DFT results

a substrate-free Hf0.5Zr0.5O2 film 5 cation layers thick, cut parallel to the (011) plane of the non-polar Pbcn crystal (indexed on a 4.9 × 5.7 × 5.2 Å cell, Hf and Zr in alternate planes, bare) was studied in r²SCAN+rVV10 (remark: not checked against measurements; it may have no barrier to the lower form; only metastable), where its average bond length of 2-fold coordinated O at the surface with the higher vacuum level equals 1.99 Å, its mean Bader charge q_B of oxygen with 2 cation neighbours at the face where the vacuum level is higher equals -1.27 e, its average bond length of 3-fold coordinated O at the surface with the higher vacuum level equals 2.10 Å and its mean Bader charge q_B of oxygen with 3 cation neighbours at the face where the vacuum level is higher equals -1.29 e.
Within r²SCAN+rVV10, the reaction Si-C + H2 → Si-H + H-C of one molecule with one Si-C bond in OSG network (SiCOH) of composition Si32C16O48H32 whose bridging units are 25% CH2 (at one 1.88 Å bond picked as typical, with the attacked Si bonded to 2 O and 2 C, and the leaving C to 2 H and 2 Si at angles of 107°, 108° and 118° to the bond, at the transition state) (remark: the glass is a bond-switching model; other bonds change too) is found to have a net Bader charge of the silicon atom under attack of 3.04 e, a Bader charge on the leaving C atom of -1.13 e, a Bader charge on the attacking H atom of the molecule of -0.50 e and a Bader charge on the transferred H atom of 0.06 e.
Within ωB97M-V//ωB97X-D3(BJ), the gas-phase dissociative electron attachment e⁻ + ZnCl(StBu) → Zn(StBu)⁻ + Cl (remark: not checked against measurements) is found to have a 0 K thermochemical limit for the reaction of 2.84 eV.
The Ag_Cu–F_Cu defect pair in cubic copper (space group Fm-3m) (108-site supercell, 2.80 Å apart, on lattice sites 2.53 Å apart, sharing no host neighbours) was studied in PBEsol on rescaled r²SCAN geometries (remark: the same calculation in r2SCAN missed its lab check on indium's pairs in Cu and Ag), where its pair binding energy (positive when binding is favorable) equals 0.159 eV.
the elementary step CHOH* → HCO* + H* on the Si-terminated (011) surface of MnP-type RhSi (axes b < a < c) was studied in rev-vdW-DF2 (remark: not checked against measurements), where its Δ_rE for separately adsorbed species equals -0.41 eV.
Within scalar-relativistic r²SCAN, the Mo + Tc system (two neutral atoms in free space) (lowest electronic state found, the interaction energy over the bare nuclei's repulsion) (remark: not checked against measurements) is found to have a V(r)/[Z₁Z₂e²/(4πε₀r)] at a separation of 0.7 Å of 0.0236, a V(r)/[Z₁Z₂e²/(4πε₀r)] at a separation of 0.8 Å of 0.0160 and a V(r)/[Z₁Z₂e²/(4πε₀r)] at a separation of 0.9 Å of 0.0105.
Within r²SCAN+rVV10, Co on Sn's site in α-SnO (space group P4/nmm) is found to have a nearest-neighbour distance d_NN of Co (neighbour: O), charge 0 of 1.98 Å and an off-center displacement of Co (charge state 0) of 0.57 Å.
a 5-atom Ir cluster on bare W-terminated WC(0001) (unreacted with the surface) was studied in r²SCAN+rVV10 (remark: this method missed its lab check; a larger cell may hold a lower, longer shape), where its energy of the heaped or upright form less the flat-lying form equals 2.94 eV.